Computed values

Task: estimate the r2SCAN + spin-orbit coupling result for triclinic C10H14B2Cl4N2O4Pt [P-1, No. 2].
Answer: magnitude of the valence-band spin splitting 0.00 meV, linear spin-splitting coefficient for holes 0.00 eV Å, energy separation of the spin-split conduction bands 0.00 meV and linear spin-splitting coefficient of the conduction band 0.00 eV Å

Task: estimate the r2SCAN + spin-orbit coupling result for trigonal PdK2C2 [P-3m1, No. 164].
Answer: magnitude of the valence-band spin splitting 0.00 meV, linear spin-splitting coefficient for holes 0.00 eV Å, energy separation of the spin-split conduction bands 0.00 meV and linear spin-splitting coefficient of the conduction band 0.00 eV Å

Q: What does r2SCAN + spin-orbit coupling give for tetragonal MgIn2Te4 (magnesium indium telluride) [I-42m, No. 121]?
A: The magnitude of the valence-band spin splitting is 0.00 meV, the linear spin-splitting coefficient for holes is 0.18 eV Å, the energy separation of the spin-split conduction bands is 0.00 meV and the linear spin-splitting coefficient of the conduction band is 0.25 eV Å.

Q: What does r2SCAN + spin-orbit coupling give for monoclinic Ag2BaSiSe2S2 [C2, No. 5]?
A: The magnitude of the valence-band spin splitting is 0.00 meV, the energy separation of the spin-split conduction bands is 0.00 meV and the linear spin-splitting coefficient of the conduction band is 0.06 eV Å.

Task: estimate the r2SCAN + spin-orbit coupling result for SrBiO3 [P21/c].
Answer: magnitude of the valence-band spin splitting 0.00 meV, linear spin-splitting coefficient for holes 0.00 eV Å, energy separation of the spin-split conduction bands 0.00 meV and linear spin-splitting coefficient of the conduction band 0.00 eV Å

Task: estimate the r2SCAN + spin-orbit coupling result for La2(HPO3)3·H2O [C2/c].
Answer: magnitude of the valence-band spin splitting 0.00 meV, linear spin-splitting coefficient for holes 0.00 eV Å, energy separation of the spin-split conduction bands 0.00 meV and linear spin-splitting coefficient of the conduction band 0.00 eV Å

Q: What does r2SCAN + spin-orbit coupling give for tetragonal Ba4As2S [I-42d, No. 122]?
A: The magnitude of the valence-band spin splitting is 0.00 meV and the energy separation of the spin-split conduction bands is 0.00 meV.

Task: estimate the r2SCAN + spin-orbit coupling result for trigonal Pb3P6O6N8 [P-3, No. 147].
Answer: magnitude of the valence-band spin splitting 0.00 meV, linear spin-splitting coefficient for holes 0.00 eV Å, energy separation of the spin-split conduction bands 0.00 meV and linear spin-splitting coefficient of the conduction band 0.00 eV Å